Computed values

Pd3IrCo12 (space group P-6m2, No. 187) | GGA-PBEsol | density: 10.88 g/cm³ | mean distance to the nearest neighbour: 2.455 Å | lattice constant a: 5.143 Å | lattice constant c: 8.121 Å | mean distance from Ir to its 12 nearest neighbours: 2.583 Å | mean distance from Pd to its 12 nearest neighbours: 2.592 Å
Y3Al2InN6 (space group P31m, No. 157), O at the N position (O(N)) (next to 1 In and 3 Y), x_O = 16.7% | PBE0 | calculated widest gap near the Fermi level: 0.879 eV | calculated gap between filled and empty levels: 0.000 eV | net spin moment of the cell: 0.920 μB | largest spin moment on one atom: 0.167 μB
TiTa2 (space group P-3m1, No. 164), (0001) slab, 8.5 Å thick film | vdW-DF2 (remark: doubtful: it includes the strain energy of another functional's geometry) | surface energy: 2.47 J/m²
TiHf2C2N (space group I4mm, No. 107), Mo at the Hf position (Mo(Hf)) (next to 2 C and 4 N), site fraction 1/10 | GGA-PBEsol | density of states within about 0.4 eV of the Fermi level: 0.227 states/eV per atom
Ga2Al3As4Sb (space group R3m, No. 160), (11-20) slab, 8.2 Å thick film | PBE+D3 (remark: doubtful: it includes the strain energy of another functional's geometry) | surface energy: 0.78 J/m²
rock-salt RbF, Cl at the F position (Cl(F)), site fraction 1/16 | PBE0@PBE | calculated widest gap near the Fermi level: 7.793 eV | calculated gap between filled and empty levels: 7.793 eV [lab value: undoped RbF (Fm-3m): band gap = 10.4 eV]
rock-salt ZnO (space group Fm-3m, No. 225), (001) slab, 10.7 Å thick film | HSE06@PBE | electron affinity: 3.97 eV [lab value: ZnO (wurtzite, P63mc): electron affinity = 4.35 eV]
CrFe (space group Pm-3m) | GGA-PBE (remark: doubtful) | energy of mixing from Cr and Fe in the Im-3m structure: 184.6 meV/atom